trigonal Zn2CdMgO4 (space group P3m1) by GGA-PBEsol → lattice parameter a 3.311 Å, cell length c 10.81 Å, density 5.364 g cm⁻³, average nearest-neighbor distance 1.989 Å, shortest interatomic distance 1.948 Å
hexagonal MoTaSe4 (space group P-6m2), S substituting for Se (next to 3 Mo), 1 in 16 by PBE+D3(BJ) → lattice parameter a 3.343 Å, cell length c 12.62 Å, doped-site bond distance d_avg, averaged over the 3 nearest neighbours 2.419 Å, volume change per atom -0.724 %
cubic AlCuRu (space group F-43m), Ga substituting for Al, 1 in 8 by GGA-PBE → lattice parameter a 5.680 Å, doped-site bond distance d_avg, averaged over the 4 nearest neighbours 2.456 Å, volume change per atom 0.038 %
HfWO5 (space group Pmc21), P substituting for O (site 1 of 5), 5% P by GGA-PBEsol → lattice parameter a 3.700 Å, cell parameter along the b axis 5.862 Å, cell length c 11.96 Å, doped-site bond distance d_avg, averaged over the 2 nearest neighbours 2.449 Å, volume change per atom -3.580 %
full-Heusler AlFe2Nb by GGA-PBE → lattice parameter a 5.919 Å
HfZrO4 (space group Pc), N substituting for O (site 4 of 4), 1 in 16 by GGA-PBEsol → lattice parameter a 5.128 Å, cell parameter along the b axis 5.196 Å, cell length c 5.256 Å, doped-site bond distance d_avg, averaged over the 3 nearest neighbours 2.125 Å, volume change per atom 0.359 %
FePCl (space group Pmn21), S substituting for Cl, 12.5% S by GGA-PBE → lattice parameter a 3.275 Å, cell parameter along the b axis 5.029 Å, cell length c 5.483 Å, doped-site bond distance d_avg, averaged over the 3 nearest neighbours 2.321 Å, volume change per atom -2.839 %
CdHgSeTe (space group P3m1) by DFT-LDA → lattice parameter a 4.419 Å, cell length c 7.232 Å, density 7.054 g cm⁻³, average nearest-neighbor distance 2.661 Å, shortest interatomic distance 2.610 Å
tetragonal Ni2CeGe2 (space group I4/mmm), Ga substituting for Ge, 10% Ga by GGA-PBEsol → lattice parameter a 4.089 Å, cell length c 9.640 Å, doped-site bond distance d_avg, averaged over the 5 nearest neighbours 2.406 Å, volume change per atom 0.275 %
tetragonal WHfO4 (space group P4/mmm) by GGA-PBE → lattice parameter a 3.577 Å, cell length c 4.928 Å, density 11.23 g cm⁻³, average nearest-neighbor distance 2.153 Å, shortest interatomic distance 2.144 Å
tetragonal Ta2HfC3 (space group I4/mmm), Zr substituting for Hf, 20% Zr by r²SCAN → lattice parameter a 3.199 Å, cell length c 13.55 Å, doped-site bond distance d_avg, averaged over the 6 nearest neighbours 2.288 Å, volume change per atom 0.309 %
CdZnSn2O6 (space group R3) by GGA-PBE → lattice parameter a 5.478 Å, cell length c 14.70 Å, density 6.665 g cm⁻³, average nearest-neighbor distance 2.088 Å, average bond length from Sn to its 6 closest atoms 2.112 Å